Relaxed structures from a DFT study of N2H4 adsorbed on Rh(211) precovered with 1.7 hfac per nm²

They can include metastable forms and reference structures, such as a clean host or a free molecule. Learned potentials proposed many of the starting structures, and made any amorphous part.

A slab (C15F18H7N2O6Rh120), relaxed in rev-vdW-DF2 with the first 60 atoms held:
168
Lattice="13.4753 0 0 -2.6951 13.2031 0 0 0 27.5" pbc="T T F"
Rh 6.738 0 6
Rh -0.27 1.32 6
Rh 6.199 2.641 6
Rh -0.808 3.961 6
Rh 5.66 5.281 6
Rh -1.347 6.601 6
Rh 5.121 7.922 6
Rh -1.887 9.242 6
Rh 4.582 10.562 6
Rh -2.426 11.883 6
Rh 2.156 0.44 6.778
Rh 8.624 1.76 6.778
Rh 1.617 3.081 6.778
Rh 8.085 4.401 6.778
Rh 1.078 5.721 6.778
Rh 7.546 7.042 6.778
Rh 0.539 8.362 6.778
Rh 7.007 9.682 6.778
Rh 0 11.002 6.778
Rh 6.468 12.323 6.778
Rh 11.05 0.88 7.556
Rh 4.043 2.2 7.556
Rh 10.511 3.521 7.556
Rh 3.504 4.841 7.556
Rh 9.972 6.161 7.556
Rh 2.965 7.482 7.556
Rh 9.433 8.802 7.556
Rh 2.426 10.122 7.556
Rh 8.894 11.443 7.556
Rh 1.887 12.763 7.556
Rh 0 0 8.334
Rh 6.468 1.32 8.334
Rh -0.539 2.641 8.334
Rh 5.929 3.961 8.334
Rh -1.078 5.281 8.334
Rh 5.39 6.601 8.334
Rh -1.617 7.922 8.334
Rh 4.851 9.242 8.334
Rh -2.156 10.562 8.334
Rh 4.312 11.883 8.334
Rh 8.894 0.44 9.112
Rh 1.887 1.76 9.112
Rh 8.355 3.081 9.112
Rh 1.347 4.401 9.112
Rh 7.816 5.721 9.112
Rh 0.808 7.042 9.112
Rh 7.277 8.362 9.112
Rh 0.27 9.682 9.112
Rh 6.738 11.002 9.112
Rh -0.269 12.323 9.112
Rh 4.312 0.88 9.89
Rh 10.78 2.2 9.89
Rh 3.773 3.521 9.89
Rh 10.241 4.841 9.89
Rh 3.234 6.161 9.89
Rh 9.702 7.482 9.89
Rh 2.695 8.802 9.89
Rh 9.163 10.122 9.89
Rh 2.156 11.443 9.89
Rh 8.624 12.763 9.89
Rh 6.173 2.634 10.648
Rh 5.639 5.282 10.645
Rh 11.57 9.243 10.648
Rh 4.025 13.197 10.648
Rh 13.193 1.313 10.657
Rh 12.652 3.955 10.656
Rh 12.107 6.598 10.652
Rh 5.101 7.924 10.652
Rh 4.561 10.561 10.655
Rh 11.028 11.882 10.657
Rh 2.137 0.42 11.434
Rh 8.604 1.756 11.401
Rh 1.604 3.064 11.392
Rh 8.055 4.394 11.401
Rh 1.056 5.721 11.398
Rh 7.526 7.038 11.388
Rh 0.505 8.374 11.438
Rh 6.982 9.684 11.401
Rh -0.026 10.997 11.423
Rh 6.455 12.318 11.393
Rh 11.062 0.885 12.189
Rh 4.049 2.207 12.226
Rh 10.515 3.529 12.204
Rh 3.506 4.842 12.177
Rh 9.965 6.148 12.227
Rh 2.966 7.49 12.204
Rh 9.428 8.801 12.177
Rh 2.413 10.105 12.234
Rh 8.9 11.458 12.243
Rh 1.874 12.758 12.182
Rh 0.018 0.003 13.03
Rh 6.476 1.32 13.015
Rh -0.526 2.631 13.018
Rh 5.919 3.97 13.009
Rh -1.065 5.267 13.028
Rh 5.393 6.614 13.014
Rh 11.843 7.911 12.999
Rh 4.856 9.252 13.033
Rh 11.31 10.579 12.991
Rh 4.341 11.886 13.009
Rh 8.86 0.422 13.679
Rh 1.914 1.758 13.706
Rh 8.304 3.097 13.682
Rh 1.312 4.374 13.68
Rh 7.786 5.728 13.686
Rh 0.763 7.037 13.682
Rh 7.244 8.358 13.687
Rh 6.753 11.007 13.707
Rh 0.205 9.673 13.778
Rh -0.272 12.294 13.897
Rh 9.671 7.475 14.437
Rh 2.211 11.455 14.439
Rh 4.317 0.883 14.455
Rh 10.689 2.192 14.46
Rh 3.741 3.538 14.478
Rh 10.196 4.851 14.455
Rh 3.171 6.125 14.454
Rh 2.683 8.769 14.466
Rh 9.144 10.097 14.468
Rh 8.565 12.777 14.508
O -0.564 10.12 15.676
C -0.108 11.394 15.911
H 11.223 9.819 16.034
N 10.214 9.581 16.245
O 4.208 4.251 16.302
C 3.948 5.555 16.33
C 1.334 11.348 16.34
O 11.519 0.317 16.373
O 4.666 0.521 16.376
C 11.338 1.633 16.372
N 10.138 8.134 16.405
F 0.22 1.995 16.467
C 9.953 2.138 16.483
O 9.864 4.566 16.506
F 6.303 5.92 16.505
C 2.539 5.956 16.529
O 2.364 8.38 16.5
F -2.304 12.172 16.513
C 2.242 12.44 16.504
H 9.252 1.329 16.722
F 5.034 7.682 16.728
H 1.903 5.1 16.779
H 11.025 7.764 16.777
H 1.612 10.403 16.818
F 4.56 12.954 16.765
C 9.512 3.434 16.931
F 12.437 3.726 16.88
F -0.395 6.972 16.891
C 1.986 7.227 16.868
C -1.013 12.101 16.927
C 12.521 2.38 17.005
C 5.103 6.353 16.957
H 9.374 7.896 17.047
H 9.936 10.069 17.107
F 2.092 0.13 17.245
F 3.953 10.903 17.227
C 3.553 12.194 17.264
F 7.226 3.048 17.43
C 0.69 7.206 17.711
C 8.394 3.432 17.999
F -1.037 11.367 18.091
F 12.57 2.103 18.334
F 5.094 6.176 18.304
F 0.476 8.378 18.325
F 8.225 4.651 18.539
F 0.693 6.229 18.638
F 3.4 12.537 18.567
F 8.676 2.562 18.996

A slab (C15F18H7N2O6Rh120), relaxed in rev-vdW-DF2 with the first 60 atoms held:
168
Lattice="13.4753 0 0 -2.6951 13.2031 0 0 0 27.5" pbc="T T F"
Rh 6.738 0 6
Rh -0.27 1.32 6
Rh 6.199 2.641 6
Rh -0.808 3.961 6
Rh 5.66 5.281 6
Rh -1.347 6.601 6
Rh 5.121 7.922 6
Rh -1.887 9.242 6
Rh 4.582 10.562 6
Rh -2.426 11.883 6
Rh 2.156 0.44 6.778
Rh 8.624 1.76 6.778
Rh 1.617 3.081 6.778
Rh 8.085 4.401 6.778
Rh 1.078 5.721 6.778
Rh 7.546 7.042 6.778
Rh 0.539 8.362 6.778
Rh 7.007 9.682 6.778
Rh 0 11.002 6.778
Rh 6.468 12.323 6.778
Rh 11.05 0.88 7.556
Rh 4.043 2.2 7.556
Rh 10.511 3.521 7.556
Rh 3.504 4.841 7.556
Rh 9.972 6.161 7.556
Rh 2.965 7.482 7.556
Rh 9.433 8.802 7.556
Rh 2.426 10.122 7.556
Rh 8.894 11.443 7.556
Rh 1.887 12.763 7.556
Rh 0 0 8.334
Rh 6.468 1.32 8.334
Rh -0.539 2.641 8.334
Rh 5.929 3.961 8.334
Rh -1.078 5.281 8.334
Rh 5.39 6.601 8.334
Rh -1.617 7.922 8.334
Rh 4.851 9.242 8.334
Rh -2.156 10.562 8.334
Rh 4.312 11.883 8.334
Rh 8.894 0.44 9.112
Rh 1.887 1.76 9.112
Rh 8.355 3.081 9.112
Rh 1.347 4.401 9.112
Rh 7.816 5.721 9.112
Rh 0.808 7.042 9.112
Rh 7.277 8.362 9.112
Rh 0.27 9.682 9.112
Rh 6.738 11.002 9.112
Rh -0.269 12.323 9.112
Rh 4.312 0.88 9.89
Rh 10.78 2.2 9.89
Rh 3.773 3.521 9.89
Rh 10.241 4.841 9.89
Rh 3.234 6.161 9.89
Rh 9.702 7.482 9.89
Rh 2.695 8.802 9.89
Rh 9.163 10.122 9.89
Rh 2.156 11.443 9.89
Rh 8.624 12.763 9.89
Rh 13.187 1.318 10.649
Rh 6.18 2.638 10.65
Rh 5.103 7.914 10.649
Rh 11.029 11.88 10.65
Rh 12.642 3.959 10.654
Rh 5.637 5.272 10.66
Rh 12.109 6.597 10.652
Rh 11.561 9.238 10.651
Rh 4.562 10.556 10.654
Rh 4.018 13.196 10.652
Rh 2.14 0.435 11.387
Rh 8.6 1.757 11.395
Rh 1.59 3.081 11.4
Rh 8.064 4.401 11.424
Rh 1.06 5.716 11.393
Rh 7.519 7.027 11.423
Rh 0.512 8.358 11.401
Rh 6.991 9.674 11.396
Rh -0.024 10.996 11.399
Rh 6.446 12.313 11.396
Rh 11.053 0.882 12.184
Rh 4.045 2.2 12.181
Rh 10.523 3.519 12.23
Rh 3.509 4.844 12.248
Rh 9.968 6.155 12.197
Rh 2.969 7.482 12.188
Rh 9.428 8.817 12.232
Rh 2.428 10.127 12.208
Rh 8.897 11.449 12.21
Rh 1.885 12.757 12.236
Rh 0.013 0.012 13.011
Rh 6.473 1.315 13.016
Rh -0.534 2.654 13.02
Rh 5.945 3.953 13.018
Rh -1.067 5.286 13.024
Rh 5.389 6.597 13.016
Rh -1.615 7.929 13.016
Rh 4.857 9.232 13.012
Rh -2.159 10.582 13.018
Rh 4.327 11.876 13.027
Rh 8.863 0.428 13.682
Rh 1.859 1.756 13.673
Rh 8.358 3.038 13.685
Rh 1.344 4.416 13.701
Rh 0.774 7.031 13.68
Rh 7.272 8.366 13.693
Rh 0.226 9.695 13.69
Rh 6.705 10.983 13.688
Rh -0.289 12.319 13.69
Rh 7.796 5.716 13.777
Rh 4.267 0.877 14.445
Rh 10.74 2.159 14.472
Rh 3.73 3.491 14.459
Rh 10.225 4.829 14.506
Rh 3.18 6.165 14.496
Rh 9.694 7.488 14.452
Rh 2.63 8.777 14.468
Rh 9.135 10.13 14.46
Rh 2.143 11.451 14.459
Rh 8.583 12.76 14.483
O 7.363 5.42 15.877
C 3.378 8.18 16.344
C 11.729 0.452 16.352
O 11.311 1.717 16.363
C 10.401 5.848 16.415
O 3.53 6.855 16.362
O 9.928 7.084 16.395
F 0.511 1.263 16.462
N 4.248 1.481 16.499
N 3.651 2.821 16.508
F -0.837 6.684 16.528
F 5.753 8.332 16.518
C 2.011 8.709 16.545
O 8.931 10.329 16.523
O 2.008 11.148 16.534
C 8.035 12.577 16.528
C 8.128 4.698 16.566
C 9.562 4.655 16.567
F 4.655 10.217 16.626
F -2.471 12.31 16.718
H 5.228 1.574 16.796
H 2.659 2.726 16.758
H 1.305 7.915 16.811
H 7.06 12.986 16.818
C 13.136 0.311 16.945
F 7.219 2.49 16.868
F 12.37 4.547 16.924
C 4.601 8.899 16.932
C 1.572 10.021 16.916
H 3.761 0.847 17.148
H 10.017 3.819 17.106
C 11.796 5.765 17.057
F -0.786 9.754 17.11
C 8.296 11.255 17.073
H 4.12 3.424 17.197
C 7.405 3.699 17.501
F 6.171 4.144 17.84
C 0.32 10.076 17.826
F 13.09 0.491 18.291
F 4.567 8.805 18.289
F 0.141 11.313 18.335
F 11.708 6.026 18.388
C 7.745 10.936 18.483
F 8.083 3.45 18.632
F 7.628 9.621 18.691
F 6.534 11.512 18.675
F 0.41 9.208 18.857
F 8.593 11.443 19.414

A slab (C15F18H7N2O6Rh120), relaxed in rev-vdW-DF2 with the first 60 atoms held:
168
Lattice="13.4753 0 0 -2.6951 13.2031 0 0 0 27.5" pbc="T T F"
Rh 6.738 0 6
Rh -0.27 1.32 6
Rh 6.199 2.641 6
Rh -0.808 3.961 6
Rh 5.66 5.281 6
Rh -1.347 6.601 6
Rh 5.121 7.922 6
Rh -1.887 9.242 6
Rh 4.582 10.562 6
Rh -2.426 11.883 6
Rh 2.156 0.44 6.778
Rh 8.624 1.76 6.778
Rh 1.617 3.081 6.778
Rh 8.085 4.401 6.778
Rh 1.078 5.721 6.778
Rh 7.546 7.042 6.778
Rh 0.539 8.362 6.778
Rh 7.007 9.682 6.778
Rh 0 11.002 6.778
Rh 6.468 12.323 6.778
Rh 11.05 0.88 7.556
Rh 4.043 2.2 7.556
Rh 10.511 3.521 7.556
Rh 3.504 4.841 7.556
Rh 9.972 6.161 7.556
Rh 2.965 7.482 7.556
Rh 9.433 8.802 7.556
Rh 2.426 10.122 7.556
Rh 8.894 11.443 7.556
Rh 1.887 12.763 7.556
Rh 0 0 8.334
Rh 6.468 1.32 8.334
Rh -0.539 2.641 8.334
Rh 5.929 3.961 8.334
Rh -1.078 5.281 8.334
Rh 5.39 6.601 8.334
Rh -1.617 7.922 8.334
Rh 4.851 9.242 8.334
Rh -2.156 10.562 8.334
Rh 4.312 11.883 8.334
Rh 8.894 0.44 9.112
Rh 1.887 1.76 9.112
Rh 8.355 3.081 9.112
Rh 1.347 4.401 9.112
Rh 7.816 5.721 9.112
Rh 0.808 7.042 9.112
Rh 7.277 8.362 9.112
Rh 0.27 9.682 9.112
Rh 6.738 11.002 9.112
Rh -0.269 12.323 9.112
Rh 4.312 0.88 9.89
Rh 10.78 2.2 9.89
Rh 3.773 3.521 9.89
Rh 10.241 4.841 9.89
Rh 3.234 6.161 9.89
Rh 9.702 7.482 9.89
Rh 2.695 8.802 9.89
Rh 9.163 10.122 9.89
Rh 2.156 11.443 9.89
Rh 8.624 12.763 9.89
Rh 6.18 2.64 10.648
Rh 5.101 7.916 10.648
Rh 11.563 9.236 10.646
Rh 11.03 11.883 10.645
Rh 13.187 1.321 10.654
Rh 12.64 3.957 10.662
Rh 5.636 5.275 10.658
Rh 12.11 6.594 10.652
Rh 4.563 10.558 10.653
Rh 4.017 13.197 10.651
Rh 2.137 0.435 11.389
Rh 8.6 1.759 11.398
Rh 1.591 3.081 11.402
Rh 8.062 4.404 11.423
Rh 1.06 5.714 11.393
Rh 7.519 7.03 11.421
Rh 0.514 8.357 11.401
Rh 6.992 9.673 11.386
Rh -0.027 10.996 11.402
Rh 6.446 12.32 11.395
Rh 11.056 0.887 12.21
Rh 4.04 2.199 12.18
Rh 10.513 3.513 12.247
Rh 3.507 4.842 12.25
Rh 9.972 6.151 12.194
Rh 2.969 7.479 12.187
Rh 9.441 8.809 12.222
Rh 2.429 10.125 12.209
Rh 8.899 11.445 12.178
Rh 1.881 12.751 12.234
Rh 0.008 0.011 13.016
Rh 6.46 1.316 13.008
Rh -0.534 2.647 13.039
Rh 5.938 3.958 13.016
Rh -1.068 5.279 13.029
Rh 5.388 6.608 13.009
Rh -1.605 7.924 13.013
Rh 4.865 9.236 13.012
Rh 11.316 10.571 13.007
Rh 4.326 11.874 13.024
Rh 8.846 0.439 13.681
Rh 1.857 1.754 13.681
Rh 8.327 3.044 13.686
Rh 1.346 4.412 13.706
Rh 0.778 7.028 13.681
Rh 7.298 8.389 13.693
Rh 0.23 9.692 13.69
Rh 6.704 10.981 13.677
Rh -0.29 12.318 13.69
Rh 7.787 5.731 13.763
Rh 4.273 0.873 14.441
Rh 9.714 7.486 14.444
Rh 10.734 2.172 14.482
Rh 3.742 3.491 14.461
Rh 10.185 4.827 14.523
Rh 3.186 6.164 14.496
Rh 2.639 8.778 14.467
Rh 9.14 10.137 14.475
Rh 2.14 11.448 14.459
Rh 8.573 12.73 14.453
O 7.305 5.606 15.825
C 3.392 8.186 16.342
O 9.698 10.874 16.266
C 9.404 12.171 16.306
C 10.427 5.828 16.41
O 3.556 6.864 16.358
O 10.092 7.107 16.37
N 4.394 1.49 16.483
O 10.419 1.739 16.52
N 3.798 2.83 16.519
C 9.447 4.733 16.543
F 5.766 8.374 16.517
C 2.019 8.709 16.531
O 1.973 11.144 16.532
C 7.987 12.522 16.543
F -1.723 12.588 16.51
C 8.036 5.014 16.649
F -0.736 6.404 16.587
F 4.635 10.239 16.645
F 13.14 1.12 16.715
H 5.392 1.581 16.716
H 2.823 2.737 16.828
H 1.32 7.91 16.803
H 7.388 11.642 16.795
C 10.08 0.564 16.869
F 7.692 0.716 16.873
C 4.605 8.918 16.936
C 10.535 12.993 16.943
F 12.214 4.32 17.003
C 1.592 10.015 16.951
H 9.795 3.876 17.128
C 11.781 5.599 17.101
H 3.955 0.861 17.17
H 4.307 3.432 17.18
F -0.721 9.677 17.371
F 6.58 3.375 17.612
C 8.775 0.513 17.693
C 7.269 4.54 17.905
C 0.434 10.041 17.976
F 6.353 5.441 18.285
F 4.576 8.81 18.294
F 5.883 12.543 18.322
F 10.517 12.819 18.293
F 11.681 5.889 18.424
F 0.268 11.273 18.498
F 8.76 1.493 18.619
F 8.074 4.274 18.942
F 0.657 9.18 18.996

A slab (C15F18H3O6Rh120), relaxed in rev-vdW-DF2 with the first 60 atoms held:
162
Lattice="13.4753 0 0 -2.6951 13.2031 0 0 0 27.5" pbc="T T F"
Rh 6.738 0 6
Rh -0.27 1.32 6
Rh 6.199 2.641 6
Rh -0.808 3.961 6
Rh 5.66 5.281 6
Rh -1.347 6.601 6
Rh 5.121 7.922 6
Rh -1.887 9.242 6
Rh 4.582 10.562 6
Rh -2.426 11.883 6
Rh 2.156 0.44 6.778
Rh 8.624 1.76 6.778
Rh 1.617 3.081 6.778
Rh 8.085 4.401 6.778
Rh 1.078 5.721 6.778
Rh 7.546 7.042 6.778
Rh 0.539 8.362 6.778
Rh 7.007 9.682 6.778
Rh 0 11.002 6.778
Rh 6.468 12.323 6.778
Rh 11.05 0.88 7.556
Rh 4.043 2.2 7.556
Rh 10.511 3.521 7.556
Rh 3.504 4.841 7.556
Rh 9.972 6.161 7.556
Rh 2.965 7.482 7.556
Rh 9.433 8.802 7.556
Rh 2.426 10.122 7.556
Rh 8.894 11.443 7.556
Rh 1.887 12.763 7.556
Rh 0 0 8.334
Rh 6.468 1.32 8.334
Rh -0.539 2.641 8.334
Rh 5.929 3.961 8.334
Rh -1.078 5.281 8.334
Rh 5.39 6.601 8.334
Rh -1.617 7.922 8.334
Rh 4.851 9.242 8.334
Rh -2.156 10.562 8.334
Rh 4.312 11.883 8.334
Rh 8.894 0.44 9.112
Rh 1.887 1.76 9.112
Rh 8.355 3.081 9.112
Rh 1.347 4.401 9.112
Rh 7.816 5.721 9.112
Rh 0.808 7.042 9.112
Rh 7.277 8.362 9.112
Rh 0.27 9.682 9.112
Rh 6.738 11.002 9.112
Rh -0.269 12.323 9.112
Rh 4.312 0.88 9.89
Rh 10.78 2.2 9.89
Rh 3.773 3.521 9.89
Rh 10.241 4.841 9.89
Rh 3.234 6.161 9.89
Rh 9.702 7.482 9.89
Rh 2.695 8.802 9.89
Rh 9.163 10.122 9.89
Rh 2.156 11.443 9.89
Rh 8.624 12.763 9.89
Rh 6.171 2.633 10.649
Rh 5.639 5.282 10.646
Rh 13.195 1.313 10.655
Rh 12.652 3.956 10.654
Rh 12.106 6.599 10.653
Rh 5.101 7.924 10.652
Rh 11.568 9.241 10.652
Rh 4.562 10.562 10.654
Rh 11.032 11.878 10.657
Rh 4.021 13.196 10.65
Rh 2.138 0.421 11.428
Rh 8.599 1.756 11.399
Rh 1.605 3.064 11.39
Rh 8.053 4.393 11.398
Rh 1.056 5.72 11.396
Rh 7.526 7.038 11.385
Rh 0.504 8.366 11.428
Rh 6.98 9.687 11.398
Rh -0.024 10.993 11.419
Rh 6.449 12.322 11.39
Rh 11.058 0.892 12.184
Rh 4.046 2.204 12.226
Rh 10.514 3.522 12.201
Rh 3.505 4.841 12.177
Rh 9.971 6.135 12.213
Rh 2.967 7.49 12.204
Rh 9.427 8.803 12.185
Rh 2.415 10.108 12.234
Rh 8.897 11.475 12.221
Rh 1.869 12.757 12.187
Rh 0.015 -0.001 13.027
Rh 6.472 1.318 13.017
Rh -0.525 2.632 13.014
Rh 5.919 3.971 13.009
Rh -1.071 5.266 13.031
Rh 5.396 6.616 13.01
Rh 11.837 7.909 13.01
Rh 4.856 9.252 13.026
Rh 11.311 10.575 13.008
Rh 4.338 11.885 13.013
Rh 8.86 0.423 13.682
Rh 1.908 1.755 13.7
Rh 8.303 3.095 13.681
Rh 1.312 4.375 13.678
Rh 7.79 5.734 13.685
Rh 0.764 7.029 13.682
Rh 7.258 8.368 13.686
Rh 0.233 9.661 13.749
Rh 6.749 11.018 13.704
Rh -0.292 12.281 13.873
Rh 9.639 7.494 14.418
Rh 9.114 10.091 14.43
Rh 2.19 11.459 14.448
Rh 4.312 0.879 14.454
Rh 10.697 2.196 14.452
Rh 3.737 3.537 14.476
Rh 10.185 4.851 14.462
Rh 3.176 6.125 14.452
Rh 2.696 8.767 14.464
Rh 8.588 12.783 14.503
O -0.535 10.019 15.584
C -0.174 11.287 15.88
O 11.668 0.374 16.321
O 4.205 4.241 16.296
C 3.964 5.548 16.33
C 1.262 11.335 16.333
O 4.426 0.537 16.407
C 11.407 1.675 16.358
F 0.256 2.238 16.378
C 9.998 2.098 16.487
O 9.777 4.516 16.477
F 6.323 5.869 16.468
C 2.565 5.971 16.525
O 2.423 8.394 16.504
F 11.015 11.642 16.504
C 2.089 12.479 16.533
H 9.344 1.253 16.734
F 5.091 7.659 16.675
H 1.913 5.126 16.777
H 1.587 10.407 16.815
F 4.38 13.109 16.775
C 9.484 3.375 16.916
C 5.142 6.335 16.931
F -0.313 6.91 16.947
C 2.034 7.251 16.881
C -1.185 11.906 16.863
F 1.654 0.033 16.995
C 12.553 2.48 16.992
F 12.349 3.817 16.957
F 7.192 2.982 17.337
F 3.874 11.038 17.267
C 3.414 12.309 17.294
C 0.746 7.234 17.741
C 8.345 3.332 17.963
F -0.998 11.355 18.094
F 12.686 2.122 18.29
F 5.141 6.179 18.277
F 0.508 8.429 18.294
F 8.17 4.52 18.552
F 3.249 12.661 18.589
F 0.817 6.31 18.723
F 8.596 2.408 18.917
